Within r2SCAN, the (11-1) surface of Pd4B [C2/c] is found to have a γ$_{surf}$ of 1.56 J m-2.

Within r2SCAN, the tetragonal Ni$_{4}$Pt$_{4}$Ga (301) surface [I4/mmm] is found to have a γ$_{surf}$ of 1.76 J m-2.

Within PBEsol, the Mn5Si3-type Nb$_{5}$Si$_{3}$ (0001) surface is found to have a γ$_{surf}$ of 2.21 J m-2.

Within r2SCAN, the (130) surface of Ti4InN2 [Cmcm] is found to have a γ$_{surf}$ of 1.59 J m-2.

Within r2SCAN, the (100) surface of rock-salt LaAs [Fm-3m] is found to have a γ$_{surf}$ of 0.63 J m-2.

the hexagonal Ti$_{2}$Ni$_{3}$Si (10$\bar{1}$1) surface [P6$_{3}$/mmc] (spin-unpolarized) was studied in PBEsol, where its γ$_{surf}$ equals 2.51 J m-2.

Within r2SCAN, the double perovskite Sr$_{2}$LaBiO$_{6}$ (11$\bar{3}$) surface is found to have a γ$_{surf}$ of 0.91 J m-2.

Within r2SCAN, the (021) surface of MoTc2B [Cmcm] is found to have a γ$_{surf}$ of 3.35 J m-2.

Within r2SCAN, the tetragonal LiBa$_{16}$Ag$_{7}$Sc$_{8}$O$_{32}$ (111) surface [I4/mmm] is found to have a γ$_{surf}$ of 0.90 J m-2.

Within r²SCAN+rVV10, the tetragonal BaCuSF (100) surface [P4/nmm] is found to have a γ$_{surf}$ of 0.71 J m-2.

Within r2SCAN, the orthorhombic LuGaN$_{2}$ (010) surface [Pna2$_{1}$] is found to have a γ$_{surf}$ of 1.53 J m-2.

the orthorhombic MnPd$_{3}$Ge$_{2}$ (110) surface [Pnma] was studied in r2SCAN, where its γ$_{surf}$ equals 1.23 J m-2.

Within r2SCAN, the triclinic Ni$_{7}$PtSi$_{8}$ (10$\bar{1}$) surface [P$\bar{1}$] (spin-unpolarized) is found to have a γ$_{surf}$ of 1.85 J m-2.

the orthorhombic Sr$_{3}$Au$_{8}$Sn$_{3}$ (001) surface [Pnnm] was studied in r2SCAN, where its γ$_{surf}$ equals 0.76 J m-2.

Within r2SCAN, the full-Heusler Co$_{2}$FeSi (110) surface is found to have a γ$_{surf}$ of 2.32 J m-2.

Within r²SCAN+rVV10, the orthorhombic Hf$_{3}$CuO (023) surface [Cmcm] is found to have a γ$_{surf}$ of 2.18 J m-2.

The (210) surface of cubic BaTiO3 [Pm-3m] was studied in r²SCAN+rVV10, where its γ$_{surf}$ equals 1.37 J m-2.

Within r²SCAN+rVV10, the hexagonal SrAl$_{5}$ (21$\bar{3}$2) surface [P6/mmm] is found to have a γ$_{surf}$ of 0.98 J m-2.

Within r2SCAN, the (11-2) surface of TiZn16Ge15As8P24 [P1] is found to have a γ$_{surf}$ of 0.89 J m-2.

the rhombohedral KMg$_{2}$Cd$_{2}$As$_{3}$ (10$\bar{1}$1) surface [R$\bar{3}$m] was studied in r2SCAN, where its γ$_{surf}$ equals 0.51 J m-2.

Within r2SCAN, the tetragonal SrBe$_{8}$Cd$_{7}$Sn$_{16}$P$_{32}$ (101) surface [P$\bar{4}$] is found to have a γ$_{surf}$ of 0.77 J m-2.

Within r2SCAN, the hexagonal Sc$_{3}$Au$_{2}$Hg$_{3}$ (10$\bar{1}$1) surface [P$\bar{6}$2m] is found to have a γ$_{surf}$ of 1.11 J m-2.

the hexagonal Zr$_{3}$SiC$_{2}$ (10$\bar{1}$0) surface [P6$_{3}$/mmc] was studied in r2SCAN, where its γ$_{surf}$ equals 1.84 J m-2.

The (100) surface of Sr19Al9N9 [C2/m] was studied in r²SCAN+rVV10, where its γ$_{surf}$ equals 0.74 J m-2.